First-principles data

At the r2SCAN level, Ho5BTe4 (I4) shows a modulus of elasticity in shear of 37 GPa and a Young's modulus of 92 GPa.
According to r2SCAN, Sr3GaGe3 (C2/m) has a modulus of elasticity in shear of 28 GPa and a Young's modulus of 69 GPa.
At the r2SCAN+U level, nickel orthophosphate (Ni3(PO4)2) (Cmce) shows a modulus of elasticity in shear of 88 GPa and a Young's modulus of 225 GPa.
At the r2SCAN+rVV10 level, LaBi3O4Br4 (C2/m) shows a modulus of elasticity in shear of 28 GPa and a Young's modulus of 70 GPa.
At the r2SCAN+rVV10 level, CaPt2Zn2 (I4/mmm) shows a modulus of elasticity in shear of 26 GPa and a Young's modulus of 72 GPa.
According to r2SCAN, Sc2Co12Si7 (P-6) has a modulus of elasticity in shear of 89 GPa and a Young's modulus of 231 GPa.
According to r2SCAN, HfRhCu2 (I4/mmm) has a modulus of elasticity in shear of 61 GPa and a Young's modulus of 164 GPa.
According to r2SCAN+rVV10, BaCd3Ga (I4mm) has a modulus of elasticity in shear of 23 GPa and a Young's modulus of 59 GPa.
According to r2SCAN+rVV10, Mg3ZnTe4 (I-42m) has a modulus of elasticity in shear of 15 GPa and a Young's modulus of 41 GPa.
According to r2SCAN, MnV2TeO7 (P-1) has a modulus of elasticity in shear of 37 GPa and a Young's modulus of 94 GPa.
According to r2SCAN, Zr23S32 (P1) has a modulus of elasticity in shear of 45 GPa and a Young's modulus of 115 GPa.
At the r2SCAN+rVV10 level, Ca2BiCrO6 (Cmc2_1) shows a modulus of elasticity in shear of 35 GPa and a Young's modulus of 92 GPa.
According to r2SCAN, Sc15OsMo8O48 (Fmm2) has a modulus of elasticity in shear of 88 GPa and a Young's modulus of 230 GPa.
At the r2SCAN level, cubic antiperovskite Ca3BiN shows a modulus of elasticity in shear of 52 GPa and a Young's modulus of 120 GPa.
At the r2SCAN level, Zn3CrN4 (Pmn2_1) shows a modulus of elasticity in shear of 69 GPa and a Young's modulus of 182 GPa.
At the r2SCAN+rVV10 level, Tb2NiBi4 (P-4m2) shows a modulus of elasticity in shear of 32 GPa and a Young's modulus of 84 GPa.
At the r2SCAN+rVV10 level, Zr2GeAsTe2 (P-4m2) shows a modulus of elasticity in shear of 36 GPa and a Young's modulus of 86 GPa.
According to r2SCAN+rVV10, Li3MgAl2 (I4_1/amd) has a modulus of elasticity in shear of 34 GPa and a Young's modulus of 79 GPa.
According to PBEsol, Zr4GaC3 (P6_3/mmc) has a modulus of elasticity in shear of 122 GPa and a Young's modulus of 296 GPa.
According to r2SCAN, Na3Pd20P6 (Fm-3m) has a modulus of elasticity in shear of 42 GPa and a Young's modulus of 115 GPa.
At the r2SCAN+U level, CaMg14FeSi8O32 (P-1) shows a modulus of elasticity in shear of 79 GPa and a Young's modulus of 197 GPa.
At the r2SCAN level, silver metaborate (AgBO2) (Cc) shows a modulus of elasticity in shear of 11 GPa and a Young's modulus of 29 GPa.
According to r2SCAN, Ca2PbN2 (P42/mbc) has a modulus of elasticity in shear of 49 GPa and a Young's modulus of 120 GPa.
According to r2SCAN+rVV10, Bi3Te2S (P-3m1) has a modulus of elasticity in shear of 19 GPa and a Young's modulus of 47 GPa.
According to r2SCAN, DyTiSi (P4/nmm) has a modulus of elasticity in shear of 60 GPa and a Young's modulus of 148 GPa.
According to r2SCAN, Heusler Ni2TiSn has a modulus of elasticity in shear of 47 GPa and a Young's modulus of 129 GPa.
According to PBEsol, V5Ge (Cmmm) has a modulus of elasticity in shear of 70 GPa and a Young's modulus of 187 GPa.
According to r2SCAN, Fe3Ni3P2 (C2) has a modulus of elasticity in shear of 75 GPa and a Young's modulus of 197 GPa.
According to r2SCAN, KBa3Pt8 (R3m) has a modulus of elasticity in shear of 48 GPa and a Young's modulus of 127 GPa.
At the r2SCAN level, Y2CuSb4 (P-4m2) shows a modulus of elasticity in shear of 37 GPa and a Young's modulus of 94 GPa.
According to r2SCAN, potassium diuranate (K2U2O7) (P2_1/c) has a modulus of elasticity in shear of 36 GPa and a Young's modulus of 92 GPa.
At the r2SCAN+rVV10 level, Co2AuTe4 (C2/m) shows a modulus of elasticity in shear of 21 GPa and a Young's modulus of 58 GPa.